We ran one-shot HSE06 on r2SCAN+rVV10 orbitals and geometries on a freestanding (110)-oriented monoclinic ZrO2 (P21/c) thin film with a thickness of 8 cation layers (after adsorption of 3 NH3 per 39 Å² on each of the two surfaces) (remark: this method missed its lab check; some molecules are loosely bound and turn easily; sensitive to the arrangement of H; the k-mesh can miss a band edge) and found that its ionization energy from the bulk VBM averaged over both surfaces is 6.28 eV.
We ran r2SCAN+rVV10 on a freestanding (-111)-oriented monoclinic Hf0.5Zr0.5O2 (P21/c) thin film with a thickness of 8 cation layers (Hf planes alternating with Zr planes, H2O coverage: 4 per 44 Å² cell on each face) (remark: the same calculation in HSE06 missed its lab check; some molecules are loosely bound and turn easily; sensitive to the arrangement of H; the k-mesh can miss a band edge) and found that its IP (bulk VBM, higher-vacuum-level side) is 5.57 eV and its ionization energy from the bulk VBM at the surface with the lower vacuum level is 5.53 eV.
We ran one-shot HSE06 on r2SCAN+rVV10 orbitals and geometries on a substrate-free HfO2 film with a thickness of 8 cation layers, cut parallel to the (011) plane of the polar Pca21 crystal (polarization along c, 1 Cl⁻ adsorbed on the positive surface and 1 H⁺ on the negative surface per 37 Å² cell) (remark: not checked against measurements; sensitive to the arrangement of H; the k-mesh can miss a band edge) and found that its ionization energy at the positive polar face is 9.10 eV, its ionisation energy at the polarisation's negative face is 6.37 eV, its Eea (positively polarised face) is 3.95 eV, its P− surface electron affinity is 1.23 eV and its calculated VBM–CBM gap (counting any surface states) is 5.14 eV.